DFT results

| Formula | Symmetry | System | Functional | Remark | Result |
|---|---|---|---|---|---|
| In5IrLa | No. 123 | r2SCAN-relaxed structure | LAK + Boltzmann transport with a constant mean free path | the same calculation in r2SCAN missed its lab check | ordinary Hall coefficient R0 at 295 K in a weak field parallel to a (negative for electron-like carriers) 1.04 ×10⁻¹⁰ m³/C; 295 K low-field ordinary Hall coefficient (B along c, electrons negative, holes positive) -5.62 ×10⁻¹⁰ m³/C; ordinary Hall coefficient R0 in the weak-field limit at 295 K, averaged over directions (negative for electron-like carriers) -1.18 ×10⁻¹⁰ m³/C |
| reaction Ir(acac)(CO)2(g) → Ir(s) + 2 CH2CO(g) + 1/2 C2H2(g) + 2 CO(g) + H2(g) | - | acac: acetylacetonate | rev-vdW-DF2 | this method missed its lab check, putting depositions too far uphill | reaction energy without zero-point or thermal corrections 5.74 eV; reaction free energy at 200 °C with each gas at 1 bar 1.89 eV; reaction free energy at 300 °C with each gas at 1 bar 1.21 eV; reaction free energy at 400 °C with each gas at 1 bar 0.52 eV |
| H at the Σ7 (21-30) symmetric tilt boundary about [0001] in hcp Ru | - | solute in interstitial positions, 3.28 per nm² of boundary area | r²SCAN + Landauer transport | this method missed its lab check on pure metals' clean boundaries | added area-specific resistance vs. the undoped boundary 0.014 fΩ m²; resistance-area product 0.591 fΩ m²; mean probability of electron backscattering at the interface 46.4 %; Landauer–Büttiker conductance per unit area 0.7853 ×10¹⁵ S/m² |
| amorphous HfO2 film surface with an areal OH density of 6.7/nm² | - | bis(ethylcyclopentadienyl)ruthenium adsorbed on a full inhibitor layer of 3-hexyne (bound by hexyne + H* → C6H11*; 2.5 per nm²), less one molecule per cell,, slab cell with a surface area of 1.19 nm² | transition-state theory on optB88-vdW//r²SCAN+rVV10 | not checked against measurements; crowded by its periodic images; one patch of a glass that a learned potential made; with estimated vibrations | activation energy for molecular desorption from the Arrhenius equation at 250 °C 1.18 eV; base-10 logarithm of the rate constant for desorption of the intact molecule in s⁻¹ at 150 °C 4.2; base-10 logarithm of the rate constant for desorption of the intact molecule in s⁻¹ at 250 °C 6.9; base-10 logarithm of the rate constant for desorption of the intact molecule in s⁻¹ at 350 °C 8.7 |
| clean (100) surface of TiN | - | O atom (in C3H5O2; bonded to C, and to Ti of the surface; one of 2 alike) of reacted EtCOOH (split into C3H5O2 (on Ti) and H (on Ti)), 0.86 nm⁻² coverage | RPBE ΔSCF on r²SCAN+rVV10 geometries | its lab check passed, but had no case like this; other products may be lower | binding energy Eb of the oxygen 1s level with respect to the Fermi energy after calibration to one experimental line 531.87 eV |
| SiPh(OMe)3 adsorbed on hydroxylated anatase TiO2(001), with 4.7 terminal OH per nm² | - | molecular adsorbate, areal density 0.39 nm⁻² | r²SCAN+rVV10 | the real surface's reconstruction is left out | surface preparation energy (distortion to the adsorption geometry) 1.53 eV; molecular deformation energy on adsorption 3.03 eV; interaction term of the adsorption energy, with adsorbate and surface in their deformed geometries -6.14 eV; nonlocal correlation contribution to the adsorption energy (dispersion) -0.83 eV |
| substitutional Cl at the O site in amorphous InGaZnO4 quenched at 3 K/ps | - | charge -1, as a chloride ion, with two electrons trapped near it, with Cl bonded to In at 2.50 Å, Zn at 2.55 Å, In at 2.60 Å, In at 2.77 Å | r²SCAN | a learned potential made the glass; in a larger cell the conduction band may take its electrons | harmonic wavenumber of the highest localised defect vibration (host immobilised) 286 cm⁻¹; Bader charge q_Bader of that Cl -0.63 e |
| low quartz (silica) | - | H_i-As_Si, in the q = 0 charge state | r²SCAN | - | O Bader charge averaged over 2 atoms located 4.3 Å from the center of the defect -1.62 e; atoms-in-molecules (AIM) charge of one oxygen atom 4.4 Å from the defect's center -1.62 e |
| heavily magnesium-doped InAs (F-43m, 1.1×10²¹ dopant atoms/cm³ on 6.25% of the indium sites) | - | neutral dopants in a periodic supercell, lattice constants fixed at the undoped r2SCAN+rVV10 values, without SOC | HSE06 on r²SCAN geometries | this method missed its lab check | calculated Δ(EC − EV) of the pristine host with the same density p of jellium-compensated holes -0.011 eV; blue shift of the absorption edge of the undoped host at the same hole concentration in jellium 0.585 eV; conductivity effective mass of the undoped host with an equal hole concentration in jellium 0.478 m0; unscreened plasmon energy of the undoped host at matched hole density in a homogeneous neutralizing background 1.79 eV |
| Y2O3 in non-crystalline form | - | reaction Y-O + H2O → Y-OH + H-O of one molecule with one Y-O bond, one representative scissile bond (2.49 Å), attacked Y centre bound to 5 O, leaving-group O bound to 4 Y at 102°, 114° and 115° to the scissile bond | r²SCAN+rVV10 | this method missed its lab check on reaction energies; a learned potential made the glass; other bonds change too; the search is unsure in glasses with a metal; the molecule falls apart with no barrier; the attacked bond doesn't fully break | Gibbs energy of reaction ΔrG (25 °C, all partial pressures 1 bar) 1.09 eV; Gibbs energy of reaction ΔrG (400 °C, all partial pressures 1 bar) 1.74 eV; Gibbs energy of reaction ΔrG (900 °C, all partial pressures 1 bar) 2.57 eV |
| silicon-I | - | F_i-C_Si, +1 charge state, slightly distorted from Cs to C1 symmetry | r²SCAN | - | F–Si separation averaged over 2 neighbours of the defect's fluorine atom (64-site supercell, single-k-point sampling) 1.761 Å; C–Si separation averaged over 2 neighbours of the defect's carbon atom (64-site supercell, single-k-point sampling) 1.969 Å; net spin magnetic moment 0 μ_B |
| aqueous cleavage of the Si-H bond of Si-H on the dimer of a nine-atom cage cut from Si(100) and capped with H (a cluster model of silicon) by F⁻ | - | associative attack at 1 molar etchant, with 3 more water molecules included explicitly | PBE0-D3(BJ)/SMD//B3LYP-D4 | this method missed its lab check; B3LYP-D4 and ωB97M-V disagree, so the saddle may be misplaced; a lower path may exist | overall free-energy barrier ΔG‡ (25 °C, largest climb from the reactants or any earlier minimum) 146.2 kJ mol⁻¹; log10 of the per-bond transition state theory rate in s⁻¹ at 25 °C in 1 M etchant -12.8 |